Calculated properties

PBEsol, at the ground state's structure predicts that yttrium borate (Cmcm) has an estimated depth of the Ce³⁺ 5d level below the conduction band edge of 0.89 eV.
r2SCAN+rVV10 gives CaPdBi (Pnma) a net spin moment of 0.00 μB per atom.
HSE gives Ag2BeSiSe4 (I-4) a minimum anti-site pair energy of 1.11 eV.
r²SCAN predicts that PrHf2F11 (Ibam) has a mean atomic volume of 15.3 Å3/atom.
r2SCAN+rVV10 gives K3Au3Br8 (C2/c) a net spin moment of 0.00 μB per atom.
r2SCAN+D4 gives HfTeSe4 (P2/m) a density of 6.33 g/cm³ and an energy above the convex hull of competing phases of 29 meV/atom.
the study of a defect (r2SCAN, against HSE06's band edges) predicts that a H interstitial defect in monoclinic bismuth scandate has a ΔHf of the defect at EF = E_VBM + Eg/2 in its most favorable growth limit of 0.41 eV.
HSE06 with spin-orbit coupling where it matters, over all directions predicts that ordered Cd0.25Zn0.75O (P3m1) has a me* of 0.25 mₑ.
r²SCAN gives α-Zr5Si4 a calculated bandgap of 0.00 eV.
HSE gives KSb2Se4 (P-1) a calculated minimum direct energy gap of 1.99 eV and a calculated electronic band gap Eg with SOC included of 1.62 eV.
r²SCAN gives the ordered Cu2CdSiTe0.125Se3S0.875(110) surface (Cm) a γ_surf of 0.49 J m-2.
r2SCAN+rVV10 gives the Zn2OS(101) surface (I-42d) a γ_surf of 1.03 J m-2.
r2SCAN+rVV10 gives PdZrF6 (R-3) an elongation of the Wulff shape of 1.09, a particle flatness (Wulff model) of 1, a Wulff area ratio A_{hkl}/A_total for the dominant form of 66 %, a ⟨γ⟩_Wulff of 0.54 J m-2, a 5 nm particle formation energy of -2.963 eV/atom and a sphericity of the Wulff shape of 0.90.
r²SCAN predicts that TbAgTe2 (P-421m) has a mean atomic volume of 30.0 Å3/atom.
HSE predicts that CaBe2P2 (P-3m1) has a mean atomic volume of 15.9 Å3/atom.
r²SCAN gives spinel zinc indate (Fd-3m) a self-trapped hole level depth of 0.83 eV and a stabilisation energy of the self-trapped hole relative to the delocalised hole of 0.197 eV.
r2SCAN+rVV10 gives Ag2CdSiTe4 (I-42m) (no spin) a bulk modulus K of 48 GPa.
r²SCAN gives Ti12Ga8N3 (R32) a heat of formation of -0.87 eV/atom.
r²SCAN predicts that Bi5Ga2O12 (C2/m) (remark: the magnetic order is undecided) has a max. atomic moment of 0.09 μB, a volume magnetization μ0M of 0.04 T, an absolute value of the spin polarization at EF of 70 % and an energy of the lowest non-ferromagnetic order relative to the ferromagnetic state of 1 meV per magnetic atom.
r²SCAN gives Ti2SiB (P63/mmc) a net spin moment of 0.00 μB per atom.
r2SCAN+rVV10 gives Sr4As3 (Pbam) an elongation of the Wulff shape of 1, a particle flatness (Wulff model) of 1.062, a Wulff area ratio A_{hkl}/A_total for the dominant form of 32 %, a ⟨γ⟩_Wulff of 0.78 J m-2, a 5 nm particle formation energy of -1.178 eV/atom and a sphericity of the Wulff shape of 0.94.
r²SCAN gives Sc3MgRu2 (P4/mmm) a mean linear thermal expansion coefficient at 300 K within the full quasi-harmonic approximation (r2SCAN) of 10.2 ppm/K, a degree of cancellation of the positive thermal expansivity contribution by negative-γ phonon modes at T = 300 K (r2SCAN meta-GGA) of 0.00 %, a minimum principal CTE α_min at 300 K (r2SCAN) of 7.1 ppm/K and a highest linear thermal expansivity over all directions at 300 K from r2SCAN of 15.0 ppm/K.
r2SCAN+rVV10 gives the (021) surface of In2TeSe2 (Cc) a γ_surf of 0.53 J m-2.
r²SCAN predicts that CrZr15O32 (P1) has a mean atomic volume of 11.1 Å3/atom.
r²SCAN gives the trititanium pentoxide(001) surface (C2/m) a r²SCAN adsorption energy of H of 0.17 eV.
HSE predicts that Sr7ZnAl16Si16O64 (P1) has a calculated bandgap of 5.76 eV.
the study of doping limits (r2SCAN+rVV10, against HSE06's band edges) gives Cu2CdSnTeSe3 (Cm) an upper limit of the Fermi level under n-type doping, measured down from the CBM of 0.10 eV and an E_pin(p-type) − E_VBM of 0.01 eV.
r2SCAN+U predicts that Sr8CaCu7F32 (Immm) has a mean atomic volume of 14.3 Å3/atom.
r2SCAN+U gives a neutral O vacancy in Cu2NiSiO5 (C2/m) a total magnetic moment difference (cell with one vacancy minus perfect cell) of 2 μB.
GGA-PBEsol gives the LaOsGe3(100) surface (I4mm) a workfunction of 4.18 eV.
r²SCAN predicts that HoPdIn (P-62m) has a bulk modulus K of 99 GPa.
r2SCANh gives Sr2GeO4 (P21/c) a calculated bandgap of 5.42 eV.